DFT results

Formula	Space group	System	Functional	Remark	Result
CN adsorbed on Pt(111)	-	supercell area of 1.29 nm²	rev-vdW-DF2	-	work function at a coverage of 6.2 per nm² 7.95 eV; layer-averaged Bader charge of the adsorbates at a surface density of 6.2 nm⁻² -0.30 e; work function at a coverage of 7.8 per nm² 8.78 eV; layer-averaged Bader charge of the adsorbates at a surface density of 7.8 nm⁻² -0.26 e; work function at a coverage of 9.3 per nm² 9.21 eV; layer-averaged Bader charge of the adsorbates at a surface density of 9.3 nm⁻² -0.23 e
α-cristobalite SiO₂(101) surface with 4.9 single silanol groups/nm²	-	reaction O-H* + SiH3(NSi2H6) → O-SiH2(NSi2H6)* + H2 (first ligand exchange), cell area 1.63 nm²	HSE06-D3(BJ)//r2SCAN+rVV10 with a CCSD(T) cluster correction	r2SCAN+rVV10 missed its lab check on barriers; includes a rearrangement after desorption	largest energy rise from any state to any later state along the reaction coordinate, including product desorption 1.62 eV
clean α-Al₂O₃(0001)	-	F atom (bonded to Al of the surface) of the adsorbed product of the step MoF6 → MoF5* + F*, θ = 0.73 nm⁻²	HSE06 ΔSCF on r2SCAN+rVV10 geometries	its lab check passed, but had no case like this; the product may have lower forms	BE(F 1s) relative to E_vac of the surface prior to adsorption (single-line experimental calibration) 688.93 eV
the reaction CH3C(CH2)CH2* → CH3C(CH)CH2* + H* on Al/Ir-terminated IrAl(110)	-	-	r2SCAN+rVV10//rev-vdW-DF2	not checked against measurements	ΔE_r (each adsorbed species calculated separately) 0.06 eV
protonolysis reaction Al(CH₃)₃(g) + CH₃OH(g) → Al(CH₃O)(CH₃)₂(g) + CH₄(g)	-	-	transition-state theory with Eckart tunneling on ωB97M-V//ωB97X-D3(BJ)	this method missed its lab check on rates; overstated, as the saddle lies below the reactants	log10 rate constant (cm3 molecule-1 s-1, 100 °C, high-P limit) -11.8; log10 rate constant (cm3 molecule-1 s-1, 200 °C, high-P limit) -12.2; log10 rate constant (cm3 molecule-1 s-1, 300 °C, high-P limit) -12.4; log10 rate constant (cm3 molecule-1 s-1, 400 °C, high-P limit) -12.5
perovskite compound GdScO₃	-	(001) epitaxial film at a biaxial misfit strain of +2%, P21/m phase	LDA	not checked against measurements	strain energy with respect to the stress-free structure 44.5 meV per formula unit; mean biaxial stress (negative if compressive) 5.8 GPa
dissociative electron attachment to gas-phase SnH(CF₃) producing SnH⁻ and CF₃	-	-	ωB97M-V//ωB97X-D3(BJ)	not checked against measurements	thermodynamic threshold (T = 0 K) 1.32 eV
gaseous Ta(NH2)⁺	-	quartet, cation of: amidotantalum	B2GP-PLYP-D3(BJ)//ωB97X-D3(BJ)	the doublet is spin-contaminated, so the true gap may differ much; a ground state's spin is unsure	doublet–quartet electronic energy gap (E_D − E_Q) 0.17 eV
isolated neutral Ne–Tc atom pair	-	pair energy minus the sum of the isolated-atom energies, lowest state found	scalar-relativistic ωB97M-V	not checked against measurements	two-body interaction energy at 0.5 Å separation 867.4 eV; two-body interaction energy at 0.6 Å separation 473.0 eV; two-body interaction energy at 0.7 Å separation 268.7 eV; two-body interaction energy at 0.8 Å separation 162.4 eV; two-body interaction energy at 0.9 Å separation 103.8 eV; two-body interaction energy at 1 Å separation 68.41 eV
gaseous ReBr2	-	name: rhenium dibromide	CCSD(T)//ωB97X-D3(BJ)	not checked against measurements	IP_vert 9.05 eV; adiabatic ionization energy 8.79 eV; EA_vert 2.28 eV; EA_ad 2.30 eV; E(neutral) − E(anion) at the anion's equilibrium geometry 2.31 eV
(011̄2) InF₃ surface	-	ligand transfer F* + AlCl(CH3)2 → Cl* + AlF(CH3)2, which hands Cl to a top In atom (originally bonded to 6 F), 1.17 nm² supercell	rev-vdW-DF2//r2SCAN+rVV10	not checked against measurements; other bonds change too	net reaction energy including product desorption, relative to the separated reactants -0.31 eV; reaction energy with products still adsorbed, relative to the separated reactants -2.78 eV; desorption energy of the product molecule 2.47 eV
gas-phase oxidative addition of CH₃OH to Co(CO)₂(NO) to form CoH(CH₃O)(CO)₂(NO)	-	-	PW6B95-D3(BJ)//ωB97X-D3(BJ)	the same calculation in ωB97M-V missed its lab check on transition metals' reaction enthalpies; spin-contaminated; a species has a lower, rearranged form; the path may end in a higher isomer of the product	ΔH_rxn at 298 K 89.0 kJ/mol
tetragonal (P42/nmc) HfO₂ supercell with 6.25 Al atoms per 100 cation sites and 1.56 compensating vacancies per 100 O sites, with the dopants filling consecutive cation planes stacked along [001] of the polar phase	-	unstrained Hf₃₀Al₂O₆₃ supercell	r2SCAN+rVV10	not checked against measurements; the tetragonal cell is distorted, and is tetragonal only on average	shortest axis of the pseudocubic unit cell 5.042 angstrom; median of the three pseudocubic lattice parameters 5.065 angstrom; largest of the three pseudocubic cell lengths 5.152 angstrom
a-Si₃N₄ with an areal density of 4.3 per nm² for NH₂ and 4.3 per nm² for NH	-	reaction N-H* + MoO2Cl2 → N-MoO2Cl* + HCl at a full inhibitor layer of acetic acid (bound by AcOH + NH2* → C2H3O2* + NH3; 4.3 per nm²), 10 Pa gas pressure, 1.16 nm² cell	transition-state theory on ωB97M-V//r2SCAN+rVV10	not checked against measurements; its edge-sharing tetrahedra may be unusually reactive; one patch of a glass that a learned potential made; the slab has a lower form; with estimated vibrations	Arrhenius parameter E_a for the rate constant from the adsorbed state at 400 °C 1.62 eV; log k (base 10, k in s⁻¹) for the surface reaction from the adsorbed state at 400 °C 1.1; log k_b (base 10, backward reaction, s⁻¹) at 400 °C 6.6; activation energy from the local Arrhenius slope for gaseous product desorption at 400 °C 0.32 eV; decadic logarithm of the rate constant for release of the gaseous product from the surface in s⁻¹ at 400 °C 12.6; log10 of the probability of reaction per gas-surface collision at 400 °C -8.1
3C-silicon carbide	#216	Y on the C site, q = +3, Y displaced from the lattice site after relaxation	r2SCAN	-	length of each of the 2 shortest Y–Si contacts, counting neighbors of Y and of its unrelaxed position 2.42 angstrom; Y–Si bond-stretching force constant k (2 closest Si among the neighbours of Y and of its original site) 14.4 eV/Å²; length of each of the 4 shortest Y–C contacts, counting neighbors of Y and of its unrelaxed position 2.53 angstrom; Y–C bond-stretching force constant k (4 closest C among the neighbours of Y and of its original site) 3.0 eV/Å²; Y–Si distance (3rd to 4th nearest Si among the neighbors of Y and of its initial site) 2.79 angstrom; Y–Si stretching force constant for the 3rd to 4th nearest Si among the neighbors of Y and of its initial site 6.3 eV/Å²
a free-standing (011) film of 8 cation layers cut from polar orthorhombic (Pca21) HfO2	-	polar axis c, with 3 × (O replaced by NH) on each face per 37 Å² cell	r2SCAN+rVV10	not checked against measurements	effective coordination number in cation layer 7, counted from the positively polarized surface 6.5; effective coordination number in cation layer 8, counted from the positively polarized surface 5.4
the gas-phase reaction NbCl5(thf) → NbCl5 + THF	-	thf: tetrahydrofuran	a collision-limit estimate on PBE0-D3(BJ)	not checked against measurements	log10 of the upper limit to the high-pressure-limit rate constant (s⁻¹) at 200 °C 9.3; log10 of the upper limit to the high-pressure-limit rate constant (s⁻¹) at 300 °C 10.9; log10 of the upper limit to the high-pressure-limit rate constant (s⁻¹) at 400 °C 12.0
Pd₂Be	#139	crystal structure from r2SCAN	LAK + Boltzmann transport with a constant mean free path	the same calculation in r2SCAN missed its lab check; a component's sign depends on the scattering that is assumed	normal Hall coefficient at 295 K (low field along a, negative for n-type conduction) -0.816 ×10⁻¹⁰ m³/C; ordinary weak-field Hall coefficient at 295 K with the field along the c axis (negative for electron-like carriers) 0.298 ×10⁻¹⁰ m³/C; ordinary ⟨R_H⟩ (295 K, B → 0, orientation average) -0.445 ×10⁻¹⁰ m³/C
amorphous Ga2O3	-	O atom (bonded to 3 Ga; 2.79 Å from the defect) at an O vacancy (charge +2; the missing O was bonded to 3 Ga; nearest metals Ga at 2.6 Å, Ga at 2.8 Å, Ga at 2.8 Å, Ga at 3.0 Å and Ga at 3.2 Å)	r2SCAN	not checked against measurements; a learned potential made the glass; without the cell's charged background, about 0.2 eV higher per unit of positive charge; with the core hole its sign may differ	initial-state O 1s core-level shift (CLS) from the mean O binding energy in the defect-free film 0.48 eV; initial-state contribution to the O 1s binding energy shift, referenced to the same atom with no defect present 0.19 eV
tungsten (W)	#229	vacancy-mediated jump of one Ag solute atom into an adjacent vacant W site, 2.74 Å hop along (0.5, 0.5, 0.5) in fractional coordinates	RPBE	not checked against measurements	migration barrier 0.58 eV
amorphous In-Ga-O with In:Ga = 1:1	-	O atom (bonded to 2 In and 1 Ga at 1.89 to 2.21 Å), undefected host, quenched structure no. 2	r2SCAN	such values missed their lab check; a learned potential made the glass	¹⁷O quadrupolar coupling constant C_Q 2.88 MHz; asymmetry parameter of the nuclear quadrupole interaction 0.82
a shorted capacitor of wurtzite Al0.67Sc0.33N (0001) between N-ended TiN(111) electrodes	-	8 cation planes thick, ordered alloy with zigzag chains of the rarer cation, rock-salt TiN strained to fit the film, abrupt single-domain model	HSE06 band edges on the r2SCAN+rVV10 line-up	this method missed its lab check; the electrode is strained by up to 5.6%	conduction-band offset from the electrode Fermi level (P away from the interface) 2.84 eV; electron SBH at the interface on the head side of the polarization vector 2.86 eV; depth of the valence-band maximum below the electrode Fermi level (P away from the interface) 1.35 eV; hole injection barrier at the electrode to which the polarization points 1.33 eV
B-tantala	-	Mn on the Ta site, optimal growth conditions for doping, Mn at -4 eV and Ta at -8.07 eV on a chemical-potential scale where the pure elements are 0	r2SCAN with HSE06 band edges	not checked against measurements	defect formation energy of the +2 charge state for E_F at the valence band edge 1.00 eV; defect formation energy of the +1 charge state for E_F at the valence band edge 1.52 eV; defect formation energy of the 0 charge state for E_F at the valence band edge 2.35 eV; defect formation energy of the -1 charge state for E_F at the valence band edge 3.57 eV; defect formation energy of the -2 charge state for E_F at the valence band edge 6.46 eV; defect formation energy of the -3 charge state for E_F at the valence band edge 9.88 eV
Y-doped, O-deficient tetragonal ZrO₂ (P42/nmc) with Y on 6.25% of cation sites and compensating vacancies on 1.56% of O sites	-	epitaxially strained to the (001) plane of the polar phase at -2% biaxial strain, in its own lowest-energy orientation, single Zr₃₀Y₂O₆₃ SQS	LDA	not checked against measurements	shortest axis of the pseudocubic unit cell 4.931 angstrom; median of the three pseudocubic lattice parameters 5.081 angstrom; largest of the three pseudocubic cell lengths 5.116 angstrom
F interstitial in an amorphous In-Ga mixed oxide (In:Ga = 1:5 by moles of metal)	-	site occupied as fluoride at defect charge -1, F shared by two Ga cations 2.03 and 2.09 Å away, electron chemical potential at the CBM, ½F₂ reference state	DD-PBE0	a learned potential made the glass; not checked against measurements; one site in one model	formation energy of the defect in the -1 charge state -3.71 eV
bulk crystalline ZnF₂	P42/mnm	etch reaction ZnF2(s) + 2 Hhfac(g) → Zn(hfac)2(g) + 2 HF(g)	rev-vdW-DF2//r2SCAN+rVV10	only r2SCAN+rVV10 has a lab check's verdict; a structure isn't fully relaxed	net reaction energy per atom removed 1.16 eV
aqueous [Sb(H2PO4)(OH)2(H2O)2]	-	roughly square pyramidal, singlet, ligand bound by 1 phosphoryl O, protonated at phosphoryl O ×2; ligand, in any protonation state: phosphate	ωB97M-V/SMD//B3LYP-D4 with no outer waters	-	partial charge on Sb from IAO population analysis 1.65 e; IAO-derived net charge of bound H₂PO₄ -0.88 e; mean q_IAO per OH ligand -0.48 e; ⟨q_IAO⟩ of the H₂O ligands 0.09 e; most positive IAO partial charge among the hydrogen atoms 0.428 e
[Cu(C₃H₁₀N₂)(H₂O)]⁺ dissolved in water	-	distorted trigonal planar, singlet, ligand bound by 2 amine N; ligand, in any protonation state: 1,3-diaminopropane	ωB97M-V/SMD//B3LYP-D4 with no outer waters	-	HOMO energy -8.133 eV; E_LUMO (possibly a diffuse state) 0.602 eV; continuum-model energy of solvation -229.5 kJ/mol; dipole moment μ about the centre of mass 3.04 D
Ge-doped monoclinic ZrO₂ (P21/c) with 3.12% of cation sites doped and uncompensated O vacancies on 1.56% of O sites	-	no applied stress, one SQS realization with cell contents Zr₃₁GeO₆₃	LDA	not checked against measurements	shortest axis of the pseudocubic unit cell 5.083 angstrom; median of the three pseudocubic lattice parameters 5.187 angstrom; largest of the three pseudocubic cell lengths 5.246 angstrom
borazine adsorbed on bare Cu(111)	-	molecularly adsorbed at 1.14 per nm²	vdW-DF2	the same calculation in r2SCAN+rVV10 missed its lab check	ΔE_ads (negative means binding) -0.44 eV
silicon-I	-	N–vacancy complex (N_Si–V_Si), charge 0, spin 1/2, about Cs symmetry, nucleus: Si with 4 Si at 2.36 Å, 3.8 Å from the atom with the most spin	HSE06	the isotropic part lacks core polarization	eigenvalue of A(²⁹Si) closest to zero -21.7 MHz; ²⁹Si principal hyperfine coupling constant (intermediate in magnitude) -22.6 MHz; ²⁹Si HF tensor principal value A_ii (largest in magnitude) -36.3 MHz
IGZO (InGaZnO₄)	#10	Sn–H complex (Sn_Ga–Hᵢ), ordered-cation model, N↑ − N↓ equivalent to 1 μB at q = +1 and 0 μB at q = 0, q = 0 not in its lowest-energy configuration but a metastable one	HSE06	one charge is never the lowest (negative U); the pair isn't bound at some charges; from an extrapolated curve; such values missed their lab check	Franck–Condon relaxation energy in charge state 0 after a vertical transition from charge state +1 1.83 eV